DFT results

According to DFT-r2SCAN, tellurium replacing oxygen in monoclinic hafnium(IV) oxide (P21/c) (on the O site with 3 Hf neighbours at a mean 2.08 Å, net spin 1 μB at charge +1 and 0 μB at charge 0) (remark: it has rearranged away from the named sites; one charge is never the lowest (negative U); such barriers missed their lab check, and real ones can be far lower) has a classical activation energy for electron capture at charge +1, from the CC diagram of 0.54 eV and a Marcus electron-capture barrier, q = +1 of 0.68 eV.